DFT results

Heusler LiPd2Ge | r2SCAN meta-GGA | density ρ 8.88 g/cm³ | energy above the convex hull of competing phases -23 meV per atom | cohesive energy of the solid 4.00 eV/atom | Fermi-level density of states 0.41 per eV per atom
CrAs2O7 (C2/c) | r2SCAN+U | calculated Eg (direct) 0.72 eV
BaMgTe2 (I4/mcm, No. 140) | GGA-PBE | mean atomic volume 33.7 Å³/atom
EuPdSn2 (Cmcm, No. 63) | r2SCAN meta-GGA | E_f -0.73 eV/atom